(102) tetragonal Al3Mg surface (P4/mmm)
functional: r²SCAN
workfunction: 3.9 eV

cubic Zr2Sc2O (Fd-3m)
functional: r2SCAN+rVV10
mean atomic volume: 21 Å³ per atom

hexagonal tungsten silicide (P6222)
functional: Boltzmann transport in two models of scattering (r2SCAN's bands fitted to HSE06's, with spin-orbit coupling)
two-signed Seebeck coefficient S (T = 600 K): 7 μV/K

SnGeS2 (P21/c), temperature: 600, carriers: electrons, doping: 19
functional: r²SCAN
thermoelectric power factor (PF) anisotropy ratio, best/worst axis, with electron doping optimised for the best axis (AMSET, T = 600 K): 4.0
peak n-type ZT at 600 K with an assumed lattice thermal conductivity: 0.94
electron deformation potential: 4.3 eV
high-frequency dielectric constant used as input to AMSET: 11.7

Nb8V2Tc4O7 (P4/mmm)
functional: r²SCAN
mean atomic volume: 13 Å³ per atom

ErZr2TaRu4 (P4/mmm), (112) surface
functional: r²SCAN
surface formation energy: 2.2 J/m2

tetragonal Fe10MnTa9Sb10 (P-4m2)
functional: r²SCAN
modulus of rigidity: 93 GPa
Young's modulus E: 237 GPa

AlAsO4 (Cmmm), temperature: 300
functional: r²SCAN
lattice thermal conductivity along the c axis at 300 K (BTE, r2SCAN): 68.95 W/(m·K)